| Crystal | Symmetry | System | Functional | Average surface formation energy [J m⁻²] | Mean tensile surface stress averaged over in-plane directions [N/m] |
|---|---|---|---|---|---|
| La5NiGa2 | Pbam | (010) surface, ending in La over LaNi and, on the other side, ending in Ga over La | r2SCAN | 0.94 | 1.2 |
| (11-21)-oriented alpha-YbPdSn surface | - | outermost layer 0.5 Pd (out of PdSn), subsurface 2 Pd and, on the other side, outermost layer Pd0.5Sn (out of PdSn), subsurface Yb | r2SCAN | 1.01 | 1.0 |
| Pd5Ga3 | Pbam | (010) surface, ending in Pd over Ga and, on the other side, ending in PdGa over Pd | r2SCAN | 1.44 | 2.1 |
| (001)-oriented YScNi2Al surface | Imm2 | outermost layer a half layer of Sc, subsurface Y and, on the other side, outermost layer a half layer of Sc, subsurface Ni2Al | r2SCAN | 1.48 | 1.4 |
| (101)-oriented Ca4YS5 surface | I4/mmm | outermost layer a half layer of Ca, subsurface S, Ca, S, Ca, S and Ca and, on the other side, outermost layer a half layer of Ca, subsurface S and Y | r2SCAN | 1.14 | 0.0 |
| BaLa5Te8 | I-4 | (101) surface, ending in Te over La and 2 Te and, on the other side, ending in La over Te and Ba | r2SCAN+rVV10 | 0.75 | 0.0 |
| LaPdTl | P-62m | (11-21) surface, ending in half a plane of PdTl over La and, on the other side, ending in half a plane of PdTl over 2 Pd | r2SCAN | 0.94 | 0.9 |
| YMgGa | P-62m | (10-10) surface, ending in YMgGa over Mg and, on the other side, ending in Mg over Ga | r2SCAN | 1.38 | 0.5 |
| (110)-oriented Cu2MgSiTe3S surface | Cm | outermost layer a half layer of Mg, subsurface Te | r2SCAN+rVV10 | 0.52 | 0.4 |
| (101)-oriented RhAsO4 surface | I41md | outermost layer a half layer of As, subsurface O | r2SCAN | 1.12 | 0.1 |
| Sc2RuAu | P4/mmm | (001) surface, ending in Au over Sc and, on the other side, ending in Sc over Ru | r2SCAN | 1.37 | 1.7 |
| (101)-oriented AgCuZnSnTe4 surface | I-4 | outermost layer a half layer of Zn, subsurface Te | r2SCAN+rVV10 | 0.49 | 0.1 |